formula  space group  case  method  remark  result
monoclinic YNbO$_4$ (yttrium niobate)  P2/c, No. 13  neutral H interstitial defect, 24 atoms/cell  DFT (PBEsol)  -  displacement d$_{max}$ of the most displaced host atom 0.220 Å
tetragonal ordered CdSe$_{0.8}$Te$_{0.2}$  I-4m2, No. 119  (100) slab, 6.7 Å thick  TPSS  doubtful: it includes the strain energy of another functional's geometry  surface energy per unit area 0.26 J/m2
HfTiSi2  P21/m  (010) surface, 7.4 Å film  MACE-MPA-0 (machine-learned potential)  -  surface energy per unit area 1.85 J/m2
tetragonal Mn$_2$Sb (dimanganese antimonide)  P4/nmm, No. 129  (100) slab, 7.7 Å thick  DFT (PBE)  not the ground state  work function 4.22 eV